Computed values

[PET-OMat-S (machine-learned potential)] AlSiY(110) surface in Cmcm, #63, film 14.9 angstroms in thickness: surface energy σ = 1.31 J m⁻²
[MACE-MPA-0+D3(BJ) (machine-learned potential)] Al2AsSb in P3m1, (11-20) surface, 4.2 Å film: surface energy σ = 0.68 J m⁻²
[GGA-PBE] Mo2Si6Ti(001) surface in C222, #21, film 13.0 angstroms in thickness: surface energy σ = 2.07 J m⁻²
[MACE-MPA-0 (machine-learned potential)] In2N3Y(001) surface in Immm, #71, film 10.0 angstroms in thickness: surface energy σ = 1.62 J m⁻²
[GGA-PBEsol] AuCuSn8(010) surface in C222, #21, film 12.2 angstroms in thickness (remark: doubtful: it includes the strain energy of another functional's geometry): surface energy σ = 0.50 J m⁻²
[MACE-MPA-0 (machine-learned potential)] CsMnP(100) surface in P4/nmm, #129, film 7.6 angstroms in thickness: surface energy σ = 0.37 J m⁻²
[GGA-PBE] Cd2Te3Zn(11-20) surface in P3m1, #156, film 4.6 angstroms in thickness: surface energy σ = 0.15 J m⁻²
[LAK] rock-salt MgSe in Fm-3m, (110) surface, 9.7 Å film (remark: doubtful: it includes the strain energy of another functional's geometry): surface energy σ = 0.79 J m⁻²
[optB86b-vdW] HfN3Zr2(001) surface in Immm, #71, film 9.6 angstroms in thickness (remark: doubtful: it includes the strain energy of another functional's geometry): surface energy σ = 2.89 J m⁻²
[MACE-MPA-0 (machine-learned potential)] TiNbO4 in I-4m2, (100) surface, 7.8 Å film: surface energy σ = 0.66 J m⁻²
[GGA-PBE] F4PbSr(11-20) surface in R-3m, #166, film 4.1 angstroms in thickness (remark: doubtful: it includes the strain energy of another functional's geometry): surface energy σ = 0.30 J m⁻²
[SevenNet-l3i5 (machine-learned potential)] NbVC in P3m1, (11-20) surface, 4.5 Å film: surface energy σ = 2.79 J m⁻²
[GGA-PBE] B3 titanium carbide(110) surface, film 6.7 angstroms in thickness: surface energy σ = 1.88 J m⁻² [lab value: TiC (Fm-3m): mean surface energy 1.19 J/m² (polycrystal)]
[GGA-PBE] zirconium germanate (ZrGeO4) in I-4m2, #119, (100) surface plane, film 5.7 angstroms in thickness (remark: doubtful: it includes the strain energy of another functional's geometry): surface energy σ = 0.66 J m⁻²
[WC] selenium monosulfide (SeS) in P4/mmm, #123, (001) surface plane, film 16.5 angstroms in thickness (remark: doubtful: it includes the strain energy of another functional's geometry): surface energy σ = 0.13 J m⁻²
[MACE-MPA-0 (machine-learned potential)] tetragonal silver gallium sulfide(110) surface, film 4.1 angstroms in thickness: surface energy σ = 0.31 J m⁻²
[PBE+U] HgTe2Zn(11-20) surface in R3m, #160, film 11.3 angstroms in thickness (remark: doubtful: it includes the strain energy of another functional's geometry): surface energy σ = 0.15 J m⁻²
[r²SCAN] MoSi4W(010) surface in P2_1/m, #11, film 9.1 angstroms in thickness (remark: doubtful: it includes the strain energy of another functional's geometry): surface energy σ = 2.33 J m⁻²
[GGA-PBE] Ca3CdO4 in P4/mmm, (110) surface, 9.5 Å film (remark: doubtful: it includes the strain energy of another functional's geometry): surface energy σ = 0.69 J m⁻²
[GGA-PBEsol] ThReB4 in Cmmm, (010) surface, 4.8 Å film: surface energy σ = 2.69 J m⁻²
[rigid-ion Morse (force field)] GeO4Si(001) surface in P2_1/c, #14, film 9.4 angstroms in thickness: surface energy σ = 2.06 J m⁻²
[PET-OMat-S (machine-learned potential)] VPtNi in C2/c, (001) surface, 6.4 Å film: surface energy σ = 2.05 J m⁻²
[LDA] C54 titanium disilicide(001) surface, film 4.3 angstroms in thickness (remark: doubtful: it includes the strain energy of another functional's geometry): surface energy σ = 2.12 J m⁻²
[GGA-PBE] Ga4Mo2Sc(101) surface in I4/mmm, #139, film 8.2 angstroms in thickness (remark: doubtful: it includes the strain energy of another functional's geometry): surface energy σ = 1.25 J m⁻²
[GGA-PBEsol] cobalt monoboride (CoB) in Pnma, #62, (001) surface plane, film 7.8 angstroms in thickness: surface energy σ = 3.60 J m⁻²
[GGA-PBEsol] N3NbTiZr(010) surface in Imm2, #44, film 8.8 angstroms in thickness: surface energy σ = 1.53 J m⁻²
[PBE+rVV10L] D022 VPd3 in I4/mmm, (100) surface, 5.7 Å film (remark: doubtful: it includes the strain energy of another functional's geometry): surface energy σ = 2.20 J m⁻²
[BLYP] NiRu(101) surface in P4/mmm, #123, film 8.5 angstroms in thickness (remark: doubtful: it includes the strain energy of another functional's geometry): surface energy σ = 1.58 J m⁻²
[GGA-PBEsol] Hg5S2Se2Te in Imm2, (100) surface, 4.3 Å film: surface energy σ = 0.16 J m⁻²
[GGA-PBEsol] IrPt(11-20) surface in R-3m, #166, film 6.9 angstroms in thickness: surface energy σ = 2.68 J m⁻²
[GGA-PBEsol] CoNi2Si6(001) surface in Immm, #71, film 11.4 angstroms in thickness: surface energy σ = 1.57 J m⁻²
[GGA-PBE] zinc germanium nitride (ZnGeN2) in R3m, #160, (11-20) surface plane, film 9.7 angstroms in thickness: surface energy σ = 1.05 J m⁻²